Calculated properties

| Compound | Space group | System | Theory | Remark | Result |
|---|---|---|---|---|---|
| orthorhombic KBrO4 | No. 62 | (100) slab, outermost layer O, subsurface K | DFT-r2SCAN | - | E_surf 0.2 J/m² |
| trigonal Sr3RhTi2O9 | No. 164 | (01-11) slab, outermost layer RhTi2O6, subsurface Sr3O3 | DFT-r2SCAN | - | work function φ 5.4 eV |
| Zr0.5Hf0.5O2 | No. 14 | substitutionally disordered alloy | DFT-r2SCAN | - | mixing energy 0.5 meV/atom; ΔH_mix/[x(1 − x)] 0.006 eV per shared site; theoretical density 7.92 g/cm^3; relative volume of mixing ΔV_mix/V_Vegard 0.0 % |
| CaMg4Sn2 | P42/mnm | (110) surface, ending in 2 Mg over Sn and, on the other side, ending in Ca2Sn2 over 2 Mg | DFT-r2SCAN | - | mean E_surf 0.74 J/m²; isotropic part of the mean tensile surface stress 0.3 N/m |
| orthorhombic LiH2PO3 | No. 33 | (010) slab, outermost layer H, subsurface H (out of Li2H2), PO, O, O, H, Li2H (out of Li2H2) and O, from the bulk band edges | DFT-HSE06 | - | electron affinity (EA) -1.3 eV |
| LiZn(CO3)(OH) | Pmn21 | N on O's site, site 2a at 0 0.15 0.2, in the growth that favours it most | r2SCAN with HSE06 band edges | further charges may be stable | defect formation energy E^f for a mid-gap Fermi level 3.61 eV |
| Ba3Bi4O12 | Im-3m | (110) surface, ending in half a plane of Ba2Bi2 over O | DFT-r2SCAN | - | E_surf 1.2 J/m² |
| SrZr0.625Hf0.375O3 | No. 62 | substitutionally disordered alloy | DFT-r2SCAN | - | mixing energy 0.2 meV/atom; ΔH_mix/[x(1 − x)] 0.005 eV per shared site; theoretical density 6.25 g/cm^3; relative volume of mixing ΔV_mix/V_Vegard 0.0 % |
| rhombohedral As2Te2Se | No. 166 | (0001) slab, outermost layer Te, subsurface As | r2SCAN+rVV10 | - | E_surf 0.2 J/m² |
| 24R-SiC | R3m | interstitial Li, in the growth that favours it most | r2SCAN with HSE06 band edges | - | defect formation energy at the valence band maximum (q = +1) -0.10 eV; defect formation energy at the valence band maximum (q = 0) 2.44 eV |
| orthorhombic Ga2Te5 | No. 36 | substitutional F impurity at the Te site (F_Te), position 4a, x/a = 0, y/b = 0.14, z/c = 0.57 | DFT-HSE06 | - | E(+/−) - E_VBM 0.89 eV; E_CBM - E(+/−) 0.35 eV |
| monoclinic TaVTe4 | No. 10 | - | r2SCAN+rVV10 | - | ΔHf -0.4 eV atom⁻¹ |
| monoclinic Zn2Si2As3P | No. 5 | substitutional Eu impurity at the Zn site (Eu_Zn) | r2SCAN with HSE06 band edges | - | ZPL position for electron capture by a center of charge +1 1.32 eV; E_rel (e⁻ capture at q = +1) 0.14 eV; mean phonon energy of the q → q − 1 electron-capture transition with q = +1 26 meV; classical energy barrier to non-radiative electron capture by the defect in charge state +1 2.39 eV; emission peak energy for radiative electron capture in charge state +1 1.18 eV; emission bandwidth at 300 K for electron capture by a center of charge +1 0.21 eV |
| BaMnB2O5 | P21/c | (001) surface, ending in Mn over O | r2SCAN+U | - | E_surf 0.7 J/m² |
| PdSnTe4 | P2/m | - | r2SCAN+rVV10 | - | mean atomic volume 27 Å³/atom |
| trigonal BiGaTeO6 | No. 149 | vacancy on the Bi sublattice (V_Bi) | r2SCAN with HSE06 band edges | - | no. of unpaired e⁻ (charge -2) 1; no. of unpaired e⁻ (charge -3) 0.00 |
| orthorhombic SrAgAsO4 | No. 63 | self-trapped hole (STH) | DFT-r2SCAN | - | self-trapping energy 0.76 eV; Et − Ev 2.05 eV; lattice deformation energy 1.29 eV; hopping activation energy Ea 0.43 eV |
| Co2Fe0.25Ta0.75Ga | Fm-3m | random alloy | DFT-r2SCAN | - | mixing energy 20.8 meV/atom; ΔH_mix/[x(1 − x)] 0.444 eV per shared site; net magnetic spin moment μ_spin 0.69 μ_B/atom; theoretical density 11.13 g/cm^3; relative volume of mixing ΔV_mix/V_Vegard 0.4 % |
| CrO2F2 | P21/c | (10-1) surface, ending in O over F | r2SCAN+rVV10 | - | E_surf 0.2 J/m² |
| Au0.492Rh0.508 | No. 225 | substitutionally disordered alloy | DFT-r2SCAN | - | mean atomic volume 16 Å³/atom |
| anti-CdI2-type Ti2O | - | isolated Co impurity | DFT-r2SCAN | it replaces Ti | dissolution enthalpy under solute-saturated conditions 2.44 eV; misfit volume ΔV -2.0 Å³ per solute atom; μ_solute 2.0 μB |
| BaSeO4 | Pnma | (210) surface, ending in O over O and 2 O | DFT-r2SCAN | - | change in distance of the outermost O atoms from the slab midplane on relaxation 0.14 angstrom |
| monoclinic NpGeI6 | No. 12 | - | r2SCAN+rVV10 | - | magnetic moment per atom 0.0 μ_B/atom |
| orthorhombic LiIrB | No. 70 | (010) slab, outermost layer 2 Li, subsurface B and, on the other side, outermost layer B, subsurface 2 Ir | DFT-r2SCAN | - | mean E_surf 2.12 J/m²; isotropic part of the mean tensile surface stress 1.8 N/m |
| trigonal Ge2Sb2Te5 | - | (0001) slab, outermost layer Te, subsurface Ge | r2SCAN+rVV10 | - | change in distance of the outermost Te atoms from the slab midplane on relaxation 0.03 angstrom |
| cubic Mg3ZnS4 | No. 215 | antisite Zn on the S sublattice (Zn_S) | DFT-HSE06 | further charges may be stable | E(4+/2+) - E_VBM 0.67 eV; E_CBM - E(4+/2+) 3.43 eV; E(2+/+) - E_VBM 2.48 eV; E_CBM - E(2+/+) 1.62 eV; E(+/0) - E_VBM 2.77 eV; E_CBM - E(+/0) 1.33 eV |
| α-TiNI | No. 59 | substitutional O impurity at the I site (O_I) | r2SCAN+rVV10 with HSE06 band edges | - | E(0/−) - E_VBM 0.00 eV; E_CBM - E(0/−) 0.54 eV |
| monoclinic SrV4O8 | No. 12 | (11-2) slab, outermost layer 2 O, subsurface 2 V | DFT-r2SCAN | - | change in distance of the outermost O atoms from the slab midplane on relaxation -0.12 angstrom |
| tetragonal BeCN2 | No. 122 | vacancy on the Be sublattice (V_Be) | r2SCAN with HSE06 band edges | - | no. of unpaired e⁻ (charge -1) 1; no. of unpaired e⁻ (charge -2) 0.00 |
| anatase (TiO2) | - | pair made of a substitutional Mg impurity at the Ti site and a substitutional Mg impurity at the Ti site (Mg_Ti–Mg_Ti) | DFT-HSE06 | the host may rearrange around Mg_Ti–Mg_Ti(0) | pair binding energy (neutral pair from neutral constituents, positive means attraction) 0.93 eV |
| triclinic CuNbO3F | No. 2 | - | DFT-r2SCAN | - | first-neighbor distance r(Nb–O) 1.77 angstrom; first-neighbor distance r(Cu–O) 1.86 angstrom; first-neighbor distance r(Cu–F) 1.97 angstrom |
| orthorhombic SrLaAgSe2S | No. 63 | substitutional Zr impurity at the La site (Zr_La), defect formation energy minimized over growth conditions | r2SCAN+rVV10 with HSE06 band edges | further charges may be stable | defect formation energy at the valence band maximum (q = +1) -0.07 eV; defect formation energy at the valence band maximum (q = 0) 1.64 eV; defect formation energy at the valence band maximum (q = -1) 4.38 eV |